## Nb2RhCo2 in P4/mbm, (100) surface, 13.5 Å film
r2SCAN results
calculated band gap E_g: 0.00 eV

## Sc4CSe3 in Cmmm
HSE06 results
DOS within ~0.4 eV of E_F: 0.267 states/eV per atom
G_VRH: 68.27 GPa
Young's modulus E in the Hill approximation: 166.7 GPa
Poisson's ratio (Hill): 0.221
polycrystalline longitudinal sound velocity: 6.261 km/s
transverse elastic wave velocity in the polycrystal: 3.749 km/s

## Au3InSb2(110) surface in I4/mmm, 8.4 Å slab
r²SCAN+SOC results
work function Φ: 4.43 eV

## Cs2LiBi in Cmcm
LC-ωPBE results
calculated largest energy gap near the Fermi level: 5.230 eV
calculated HOMO-LUMO energy gap ΔE_HL: 5.230 eV

## NiV2Se6 in C2/m, titanium substituting for vanadium, substitution level 1/6
MS-B86bl results
remark: doubtful: it includes the strain energy of another functional's geometry
ΔE_sub: -0.92 eV

## Ga3Al3P4As2 in Cm, neutral Al vacancy (next to 3 As and 1 P), 36-atom cell
r²SCAN-L results
calculated largest energy gap near the Fermi level: 1.342 eV
calculated HOMO-LUMO energy gap ΔE_HL: 0.000 eV

## PbCO2Cl(110) surface in C2/m, 8.3 Å slab
PBEsol results
electron affinity: 3.58 eV

## BaMgAuAg in R3m, neutral Ba vacancy, 32-atom cell
r2SCAN results
average outward displacement of the defect's nearest neighbors: -0.014 angstrom
largest displacement of a host atom: 0.252 angstrom